Computed values

When La_{Zr}-Sc_{Zr} in monoclinic zirconium(IV) oxide (charge -1, spin 1/2, about C1 symmetry, nucleus: Zr with 7 O at 2.03 to 2.35 Å, 3.84 Å from the atom with the most spin) is calculated with PBEsol on HSE06 geometries (remark: this charge is never the stable one; the isotropic part lacks core polarization), the ⁹¹Zr anisotropic hyperfine coupling constant b (A∥ = a + 2b) is -2.54 MHz.